DFT results

trigonal In$_3$BN$_2$P$_2$ in P3m1 was studied in r2SCAN, where its near-Fermi-level density of states (DOS, window half-width ≈ 0.2 eV) equals 0.079 states/eV per atom.
rhombohedral Ag$_3$SeO$_3$F$_3$ in R3 was studied in TASK, where its near-Fermi-level density of states (DOS, window half-width ≈ 0.2 eV) equals 0.815 states/eV per atom.
hexagonal LaCuIn in P6$_3$/mmc was studied in PBEsol (remark: doubtful: it relaxed to a cell whose proportions differ from the given one's by over 8%), where its near-Fermi-level density of states (DOS, window half-width ≈ 0.2 eV) equals 0.870 states/eV per atom.
Within r2SCAN+rVV10, orthorhombic TiNiCu$_4$Al$_2$ in Pmmm (+2% biaxial strain parallel to (010), zero out-of-plane strain) is found to have a near-Fermi-level density of states (DOS, window half-width ≈ 0.2 eV) of 0.566 states/eV per atom.
tetragonal Pd$_4$Cu$_3$Ge in I4/mmm (under biaxial strain of +2.4% in the (001) plane) was studied in r2SCAN, where its near-Fermi-level density of states (DOS, window half-width ≈ 0.2 eV) equals 0.315 states/eV per atom, its strain energy per atom equals 8.620 meV/atom and its average in-plane stress (tensile positive) equals 4.421 GPa.
Within PBEsol, monoclinic Sc$_5$Co in C2/m is found to have a near-Fermi-level density of states (DOS, window half-width ≈ 0.2 eV) of 1.311 states/eV per atom.
Within AM05, tetragonal YCr$_2$Si$_2$ in I4/mmm is found to have a near-Fermi-level density of states (DOS, window half-width ≈ 0.2 eV) of 0.432 states/eV per atom and a largest atomic spin magnetic moment of 1.633 μB.
Within r2SCAN, Ti3Cu5 in Cmmm is found to have a near-Fermi-level density of states (DOS, window half-width ≈ 0.2 eV) of 1.055 states/eV per atom.
orthorhombic Zr$_3$Se in Cmcm (+4.5% [010] uniaxial strain, lateral dimensions fixed) was studied in GFN1-xTB (tight binding), where its near-Fermi-level density of states (DOS, window half-width ≈ 0.2 eV) equals 3.519 states/eV per atom.
rhombohedral Mg$_2$PdGaO$_6$ in R3 was studied in r2SCAN, where its near-Fermi-level density of states (DOS, window half-width ≈ 0.2 eV) equals 0.593 states/eV per atom.
YV2Ru3 in P4/mmm (at 6 GPa) was studied in PBEsol, where its near-Fermi-level density of states (DOS, window half-width ≈ 0.2 eV) equals 0.892 states/eV per atom.
Within PBEsol, orthorhombic Ti$_2$V$_2$CN$_3$ in Cmmm (+3.6% axial strain in the [001] direction) is found to have a near-Fermi-level density of states (DOS, window half-width ≈ 0.2 eV) of 0.504 states/eV per atom, a strain energy per atom of 15.76 meV/atom and a σ (uniaxial, tension positive) of 15.62 GPa.